First-principles data

YFe₂Al [No. 194] / r2SCAN / stabilization energy of the best altermagnetic state over the best non-altermagnetic state: -29.7 meV per magnetic atom
Ni₆(P₃O₁₀)(P₂O₇)₂ [No. 11] / r²SCAN+U / stabilization energy of the best altermagnetic state over the best non-altermagnetic state: -0.4 meV per magnetic atom
Mn₄N₃ [No. 139] / r2SCAN / stabilization energy of the best altermagnetic state over the best non-altermagnetic state: -100.6 meV per magnetic atom
Bi₂NiO₆ [No. 136] / r²SCAN+U / stabilization energy of the best altermagnetic state over the best non-altermagnetic state: -14.5 meV per magnetic atom
Ni₃(PO₄)(P₂O₇) [No. 14] / r²SCAN+U / stabilization energy of the best altermagnetic state over the best non-altermagnetic state: -6.1 meV per magnetic atom
VMo₂O₆ [No. 136] / r²SCAN+U / stabilization energy of the best altermagnetic state over the best non-altermagnetic state: -17.0 meV per magnetic atom
SrMn2F6 [Pbcn] / r²SCAN+U / stabilization energy of the best altermagnetic state over the best non-altermagnetic state: 0.0 meV per magnetic atom
Ba₃VO₆ [No. 36] / r²SCAN+U / stabilization energy of the best altermagnetic state over the best non-altermagnetic state: -3.1 meV per magnetic atom